* the gas-phase dissociative electron attachment e⁻ + HNiPr2 → CH3CHNHCH(CH3)2⁻ + CH3, parent molecule: diisopropylamine: r²SCAN-D4//ωB97X-D3(BJ) (remark: not checked against measurements) thermochemical onset at 0 K 3.52 eV
* Si2N2O (Cmc21), F on O's site next to a vacancy of Si, charge -2, spin 1/2, about C1 symmetry: HSE06 integrated spin density summed over all F sites 0.00 electrons, integrated spin density summed over all N sites 0.97 electrons, integrated spin density summed over all O sites 0.00 electrons, integrated spin density summed over all Si sites 0.03 electrons
* reaction Mo((CH3)3CN)2(N(CH3)2)2* + H* → Mo((CH3)3CN)2(N(CH3)2)* + HN(CH3)2* on Si-terminated tetragonal MoSi2(112): harmonic transition-state theory on r²SCAN+rVV10//rev-vdW-DF2 (remark: the same calculation in rev-vdW-DF2 missed its lab check on barriers; the barrier may be far too high, as the path may not begin at the reactant's lowest pose) log10(kf/s⁻¹) at 200 °C, per site at unit coverages -4.0, log10(kf/s⁻¹) at 300 °C, per site at unit coverages -0.9, log10(kf/s⁻¹) at 400 °C, per site at unit coverages 1.3, lg(k_rev/s⁻¹) at 300 °C, site-normalised, unit coverages -10.7
* low-density non-crystalline InGaZnO₄ (mass density 5.53 g/cm³), O atom (bonded to 2 In and 1 Zn; 3.95 Å from the defect) at an O vacancy holding two H (charge +2; as one H on metal and a hydroxyl; the missing O was bonded to 2 In and 1 Zn; nearest metals In at 2.1 Å, In at 2.1 Å, Zn at 2.6 Å, Zn at 3.6 Å and Zn at 3.6 Å): HSE06 on r²SCAN geometries (remark: such values missed their lab check; a learned potential made the glass) electric quadrupole coupling constant C_Q of the O-17 nucleus 5.30 MHz
* reaction Ru(C2H5)Cp(CO)2* → Ru(cyclo[CCHCHCHCH])(C2H5)(CO)2* + H* on Ru(0001): harmonic transition-state theory on RPBE//rev-vdW-DF2 decadic logarithm of the forward rate coefficient in s⁻¹ at 200 °C 9.3, decadic logarithm of the forward rate coefficient in s⁻¹ at 300 °C 10.0, decadic logarithm of the forward rate coefficient in s⁻¹ at 400 °C 10.4, log10 of the reactive uptake coefficient per gas-surface collision at T = 300 °C -6.7
* ZnSe, Coᵢ: HSE06 minimum Co–Se interatomic distance in charge state +2 2.43 Å, minimum Co–Zn interatomic distance in charge state +1 2.59 Å
* gaseous WO2F2, name: difluorodioxotungsten: B2GP-PLYP-D3(BJ)//ωB97X-D3(BJ) (remark: not checked against measurements) adiabatic ionization energy (AIE) 12.20 eV, electron affinity (vertical) 0.30 eV, adiabatic electron affinity (AEA) 1.53 eV, vertical detachment energy of the anion 2.50 eV
* GaN, K_{Ga}, in the q = -2 charge state: HSE06 (partly with r²SCAN force constants) + T-matrix (remark: not checked against measurements; the defect's scattering is probably a little low; a weak resonance can come from the cell's size) resonance frequency for phonon scattering 2.9 THz